According to DD-PBE0 on HSE06 geometries, a pair made of an Al dopant on a Si site and a vanadium dopant on a Si site in 4H-SiC (P6₃mc) (4H polytype, charge -1, spin 1/2, on the hexagonal site of Si and the quasi-cubic site of Si, about Cs symmetry, nucleus: V with 4 C at 1.92 to 1.98 Å, part of the defect and with the most spin) (remark: not checked against measurements) has a quadrupole coupling eQVzz/h of ⁵¹V of -5.64 MHz.